When CpNiNO + CH$_{3}$OH → Ni(CH$_{3}$O)(NO) + CpH (gas phase) is calculated with ωB97X-D3(BJ) (remark: spin-contaminated), the newly formed Ni–O bond distance in product 1 is 1.70 Å, the MBO of the newly formed Ni–O bond in product 1 is 0.99 and the first product's Hirshfeld charge on nickel is 0.29 e.